Computed values

We ran r²SCAN on orthorhombic BaCa$_2$O$_3$ in Pmma and found that its formation energy from the elements is -3.02 eV/atom.

We ran r2SCAN+U on orthorhombic GaTiO$_3$ in Cmcm and found that its ρ is 5.15 g/cm3 and its formation energy with respect to competing phases is 79 meV atom⁻¹.